Computed values

V3FeN in Cmcm was studied in DFT-LDA (remark: doubtful: it includes the strain energy of another functional's geometry), where its enthalpy of formation equals -0.77 eV/atom.